compound	symmetry	method	electrons per atom (filled shells, Zr 4d)	band centre from the Fermi level (filled shells, Zr 4d) [eV]	electrons per atom (filled shells, Ta 5d)	band centre from the Fermi level (filled shells, Ta 5d) [eV]	electrons per atom (filled shells, Ga 4s)	band centre from the Fermi level (filled shells, Ga 4s) [eV]
GaTa₂Zr	Cmcm, #63	r2SCAN	3.0	-1.49	4.0	-1.88	1.1	-6.61